Boltzmann equation in r2SCAN+rVV10 run on Hg2Cd2ZnTe5 (space group I-4m2) finished: share of the lattice thermal conductivity that is tunnelling between modes at 300 K by the Boltzmann equation in r2SCAN = 12.78 %, ratio of the best direction's lattice thermal conductivity to the worst's at 300 K by the Boltzmann equation in r2SCAN = 1.66, lattice thermal conductivity in its worst direction at 300 K by the Boltzmann equation in r2SCAN = 0.52 W/(m K), mean width of the phonons, as a share of their frequency, at 300 K by the Boltzmann equation in r2SCAN = 5.60 %, mean lattice thermal conductivity at 300 K by the Boltzmann equation in r2SCAN = 0.75 W/(m K)
Boltzmann equation in r2SCAN run on α-Y2Si2O7 (space group P-1) finished: share of the lattice thermal conductivity that is tunnelling between modes at 300 K by the Boltzmann equation in r2SCAN = 27.30 %, mean width of the phonons, as a share of their frequency, at 300 K by the Boltzmann equation in r2SCAN = 2.16 %